Computed values

- LuSbO4 (I41/a): r²SCAN (remark: doubtful) harmonic mean of the directional hole effective masses 3.126 m₀
- rhombohedral BaTiO3 (R3m), at 8 GPa: GLLB-SC calculated band gap E_g 3.96 eV; vs measured: BaTiO3 (P4mm) at ambient pressure: band gap = 3.25 eV